Formula; System; Functional; Total spin-up minus spin-down population of the C atoms [electrons]; Total spin-up minus spin-down population of the Si atoms [electrons]; Total spin-up minus spin-down population of the W atoms [electrons]
3C-SiC; W_Si, 3C, Q = +1, total spin 1/2, approximately D2d site symmetry; DD-PBE0 on HSE06 geometries; 0.14; 0.17; 0.69